PaPt5 (F-43m, no. 216)
functional: r2SCAN meta-GGA
ΔH_f: -0.81 eV per atom

Pr4Sc5Rh7O24 (P21, no. 4)
functional: r2SCAN meta-GGA
ΔH_f: -2.49 eV per atom

NaLi3(SO4)2 (P21)
functional: r2SCAN meta-GGA
ΔH_f: -2.01 eV per atom

Hf2C (R-3m, no. 166)
functional: r2SCAN meta-GGA
ΔH_f: -0.74 eV per atom

layered perovskite BaLa4Ti4O15
functional: r2SCAN meta-GGA
ΔH_f: -3.59 eV per atom

YGeTe4 (P4/nmm, no. 129)
functional: r2SCAN+D4
ΔH_f: -0.72 eV per atom

BiBrF2 (Pmmn, no. 59)
functional: vdW-DF-cx
ΔH_f: -1.80 eV per atom

LiHg5 (P-62m, no. 189)
functional: r2SCAN meta-GGA
ΔH_f: -0.12 eV per atom

GeIr2Se2S (Pc, no. 7)
functional: r2SCAN+rVV10
ΔH_f: -0.51 eV per atom

BaAuGe (Imm2)
functional: DFT (PBEsol)
ΔH_f: -0.68 eV per atom

Rh3In2Se2 (R-3m)
functional: r2SCAN meta-GGA
ΔH_f: -0.52 eV per atom

Ir2Pt (P-3m1, no. 164)
functional: r2SCAN meta-GGA
ΔH_f: 0.02 eV per atom